Computed values

Task: estimate the PBEsol + Boltzmann transport with a constant relaxation time result for orthorhombic NbPdSi (No. 62) (crystal structure from r2SCAN, cell edges b, a, c in order of increasing length) (remark: the same calculation in r2SCAN missed its lab check on Hall coefficients for a constant mean free path).
Answer: ordinary Hall effect (OHE) coefficient in a weak a-axis magnetic field at 295 K (negative for electrons) -4.29 ×10⁻¹⁰ m³/C, ordinary Hall effect (OHE) coefficient in a weak b-axis magnetic field at 295 K (negative for electrons) -6.29 ×10⁻¹⁰ m³/C, ordinary Hall coefficient R$_0$ in the low-field limit (T = 295 K, H ∥ c, negative for electrons) -3.98 ×10⁻¹⁰ m³/C and ordinary R$_H$ at 295 K (low-field limit, directional average, negative if electron-like) -4.85 ×10⁻¹⁰ m³/C

Q: What does PBEsol + Boltzmann transport with a constant mean free path give for orthorhombic LaRhGe$_2$ (No. 63) (relaxed using the r2SCAN functional, c the shortest axis and b the longest) (remark: the same calculation in r2SCAN missed its lab check; a component's sign depends on the scattering that is assumed; so anisotropic that a polycrystal's value can lie far from the mean)?
A: The ordinary Hall effect (OHE) coefficient in a weak a-axis magnetic field at 295 K (negative for electrons) is 4.15 ×10⁻¹⁰ m³/C, the ordinary Hall effect (OHE) coefficient in a weak b-axis magnetic field at 295 K (negative for electrons) is -0.515 ×10⁻¹⁰ m³/C, the ordinary Hall coefficient R$_0$ in the low-field limit (T = 295 K, H ∥ c, negative for electrons) is 2.35 ×10⁻¹⁰ m³/C and the ordinary R$_H$ at 295 K (low-field limit, directional average, negative if electron-like) is 2.00 ×10⁻¹⁰ m³/C.

Q: What does r2SCAN + spin-orbit coupling + Boltzmann transport with a constant relaxation time give for body-centered cubic Nb (r2SCAN lattice parameters and atomic positions) (remark: the same calculation in r2SCAN missed its lab check on Hall coefficients for a constant mean free path)?
A: The normal Hall coefficient at 295 K (low field, negative for n-type conduction) is 0.789 ×10⁻¹⁰ m³/C.

Q: What does PBEsol + Boltzmann transport with a constant mean free path give for tetragonal RhSn$_2$ (No. 140) (r2SCAN lattice parameters and atomic positions) (remark: the same calculation in r2SCAN missed its lab check)?
A: The ordinary Hall effect (OHE) coefficient in a weak a-axis magnetic field at 295 K (negative for electrons) is 2.04 ×10⁻¹⁰ m³/C, the ordinary Hall coefficient R$_0$ in the low-field limit (T = 295 K, H ∥ c, negative for electrons) is -2.12 ×10⁻¹⁰ m³/C and the ordinary R$_H$ at 295 K (low-field limit, directional average, negative if electron-like) is 0.654 ×10⁻¹⁰ m³/C.

Task: estimate the HSE06 + Boltzmann transport with a constant relaxation time result for monoclinic MoTe$_2$ (crystal structure from r2SCAN, cell edges b, a, c in order of increasing length) (remark: the same calculation in r2SCAN missed its lab check on Hall coefficients for a constant mean free path; without dispersion, so weakly bound layers or chains may lie too far apart; its Fermi surface is small, so slight doping could change this greatly; so anisotropic that a polycrystal's value can lie far from the mean).
Answer: ordinary R$_H$ at 295 K (low-field limit, directional average, negative if electron-like) -160 ×10⁻¹⁰ m³/C

Task: estimate the HSE06 + Boltzmann transport with a constant mean free path result for orthorhombic MgAlSi (No. 62) (crystal structure from r2SCAN, cell edges b, a, c in order of increasing length) (remark: the same calculation in r2SCAN missed its lab check; a component's sign depends on the scattering that is assumed; so anisotropic that a polycrystal's value can lie far from the mean).
Answer: ordinary Hall effect (OHE) coefficient in a weak a-axis magnetic field at 295 K (negative for electrons) -0.520 ×10⁻¹⁰ m³/C, ordinary Hall effect (OHE) coefficient in a weak b-axis magnetic field at 295 K (negative for electrons) -2.65 ×10⁻¹⁰ m³/C, ordinary Hall coefficient R$_0$ in the low-field limit (T = 295 K, H ∥ c, negative for electrons) -1.42 ×10⁻¹⁰ m³/C and ordinary R$_H$ at 295 K (low-field limit, directional average, negative if electron-like) -1.53 ×10⁻¹⁰ m³/C

Task: estimate the r2SCAN + spin-orbit coupling + Boltzmann transport with a constant relaxation time result for CrB-type HfAl (No. 63) (r2SCAN-relaxed structure, a < c < b) (remark: the same calculation in r2SCAN missed its lab check on Hall coefficients for a constant mean free path; so anisotropic that a polycrystal's value can lie far from the mean).
Answer: ordinary Hall effect (OHE) coefficient in a weak a-axis magnetic field at 295 K (negative for electrons) 10.4 ×10⁻¹⁰ m³/C, ordinary Hall effect (OHE) coefficient in a weak b-axis magnetic field at 295 K (negative for electrons) 0.874 ×10⁻¹⁰ m³/C, ordinary Hall coefficient R$_0$ in the low-field limit (T = 295 K, H ∥ c, negative for electrons) 0.957 ×10⁻¹⁰ m³/C and ordinary R$_H$ at 295 K (low-field limit, directional average, negative if electron-like) 4.07 ×10⁻¹⁰ m³/C

Q: What does r2SCAN + Boltzmann transport with a constant mean free path give for hexagonal BaPd$_5$ (No. 191) (r2SCAN lattice parameters and atomic positions) (remark: this method missed its lab check; a component's sign depends on the scattering that is assumed)?
A: The ordinary Hall effect (OHE) coefficient in a weak a-axis magnetic field at 295 K (negative for electrons) is 0.632 ×10⁻¹⁰ m³/C, the ordinary Hall coefficient R$_0$ in the low-field limit (T = 295 K, H ∥ c, negative for electrons) is 3.86 ×10⁻¹⁰ m³/C and the ordinary R$_H$ at 295 K (low-field limit, directional average, negative if electron-like) is 1.71 ×10⁻¹⁰ m³/C.

Q: What does LAK + Boltzmann transport with a constant relaxation time give for LaPdCd2 (Cmcm) (r2SCAN structure, axes a < c < b) (remark: the same calculation in r2SCAN missed its lab check on Hall coefficients for a constant mean free path; a component's sign depends on the scattering that is assumed; so anisotropic that a polycrystal's value can lie far from the mean)?
A: The ordinary Hall effect (OHE) coefficient in a weak a-axis magnetic field at 295 K (negative for electrons) is -1.33 ×10⁻¹⁰ m³/C, the ordinary Hall effect (OHE) coefficient in a weak b-axis magnetic field at 295 K (negative for electrons) is 2.94 ×10⁻¹⁰ m³/C, the ordinary Hall coefficient R$_0$ in the low-field limit (T = 295 K, H ∥ c, negative for electrons) is 2.96 ×10⁻¹⁰ m³/C and the ordinary R$_H$ at 295 K (low-field limit, directional average, negative if electron-like) is 1.52 ×10⁻¹⁰ m³/C.

Task: estimate the r2SCAN + spin-orbit coupling + Boltzmann transport with a constant mean free path result for hexagonal Zr$_5$InPb$_3$ (No. 193) (r2SCAN lattice parameters and atomic positions) (remark: the same calculation in r2SCAN missed its lab check; so anisotropic that a polycrystal's value can lie far from the mean).
Answer: ordinary Hall effect (OHE) coefficient in a weak a-axis magnetic field at 295 K (negative for electrons) -1.72 ×10⁻¹⁰ m³/C, ordinary Hall coefficient R$_0$ in the low-field limit (T = 295 K, H ∥ c, negative for electrons) -4.73 ×10⁻¹⁰ m³/C and ordinary R$_H$ at 295 K (low-field limit, directional average, negative if electron-like) -2.72 ×10⁻¹⁰ m³/C

Task: estimate the r2SCAN + spin-orbit coupling + Boltzmann transport with a constant relaxation time result for orthorhombic CaGa (No. 63) (r2SCAN-relaxed structure, a < c < b) (remark: the same calculation in r2SCAN missed its lab check on Hall coefficients for a constant mean free path; the lattice has imaginary phonons at 295 K in one or more functionals; so anisotropic that a polycrystal's value can lie far from the mean).
Answer: ordinary Hall effect (OHE) coefficient in a weak a-axis magnetic field at 295 K (negative for electrons) 7.65 ×10⁻¹⁰ m³/C, ordinary Hall effect (OHE) coefficient in a weak b-axis magnetic field at 295 K (negative for electrons) -1.73 ×10⁻¹⁰ m³/C, ordinary Hall coefficient R$_0$ in the low-field limit (T = 295 K, H ∥ c, negative for electrons) -0.033 ×10⁻¹⁰ m³/C and ordinary R$_H$ at 295 K (low-field limit, directional average, negative if electron-like) 1.96 ×10⁻¹⁰ m³/C

Q: What does LAK + Boltzmann transport with a constant mean free path give for cubic perovskite BaNbO$_3$ (r2SCAN lattice parameters and atomic positions) (remark: the same calculation in r2SCAN missed its lab check)?
A: The normal Hall coefficient at 295 K (low field, negative for n-type conduction) is -3.23 ×10⁻¹⁰ m³/C.

Task: estimate the r2SCAN + Boltzmann transport with a constant relaxation time result for tetragonal NbTe$_4$ (No. 124) (r2SCAN lattice parameters and atomic positions) (remark: this method missed its lab check on Hall coefficients for a constant mean free path; without dispersion, so weakly bound layers or chains may lie too far apart; so anisotropic that a polycrystal's value can lie far from the mean).
Answer: ordinary Hall effect (OHE) coefficient in a weak a-axis magnetic field at 295 K (negative for electrons) -7.01 ×10⁻¹⁰ m³/C, ordinary Hall coefficient R$_0$ in the low-field limit (T = 295 K, H ∥ c, negative for electrons) -42.6 ×10⁻¹⁰ m³/C and ordinary R$_H$ at 295 K (low-field limit, directional average, negative if electron-like) -18.9 ×10⁻¹⁰ m³/C

Task: estimate the HSE06 + Boltzmann transport with a constant relaxation time result for hexagonal SrCu (No. 194) (r2SCAN lattice parameters and atomic positions) (remark: the same calculation in r2SCAN missed its lab check on Hall coefficients for a constant mean free path; without dispersion, so weakly bound layers or chains may lie too far apart).
Answer: ordinary Hall effect (OHE) coefficient in a weak a-axis magnetic field at 295 K (negative for electrons) -3.11 ×10⁻¹⁰ m³/C, ordinary Hall coefficient R$_0$ in the low-field limit (T = 295 K, H ∥ c, negative for electrons) 3.16 ×10⁻¹⁰ m³/C and ordinary R$_H$ at 295 K (low-field limit, directional average, negative if electron-like) -1.02 ×10⁻¹⁰ m³/C

Task: estimate the HSE06 + Boltzmann transport with a constant mean free path result for hexagonal HfPtGa (No. 190) (r2SCAN lattice parameters and atomic positions) (remark: the same calculation in r2SCAN missed its lab check; a component's sign depends on the scattering that is assumed; so anisotropic that a polycrystal's value can lie far from the mean).
Answer: ordinary Hall effect (OHE) coefficient in a weak a-axis magnetic field at 295 K (negative for electrons) -2.78 ×10⁻¹⁰ m³/C, ordinary Hall coefficient R$_0$ in the low-field limit (T = 295 K, H ∥ c, negative for electrons) -31.6 ×10⁻¹⁰ m³/C and ordinary R$_H$ at 295 K (low-field limit, directional average, negative if electron-like) -12.4 ×10⁻¹⁰ m³/C

Q: What does LAK + Boltzmann transport with a constant mean free path give for SrNi2As2 (I4/mmm) (r2SCAN structure) (remark: the same calculation in r2SCAN missed its lab check; so anisotropic that a polycrystal's value can lie far from the mean)?
A: The ordinary Hall effect (OHE) coefficient in a weak a-axis magnetic field at 295 K (negative for electrons) is 0.208 ×10⁻¹⁰ m³/C, the ordinary Hall coefficient R$_0$ in the low-field limit (T = 295 K, H ∥ c, negative for electrons) is -0.210 ×10⁻¹⁰ m³/C and the ordinary R$_H$ at 295 K (low-field limit, directional average, negative if electron-like) is 0.069 ×10⁻¹⁰ m³/C.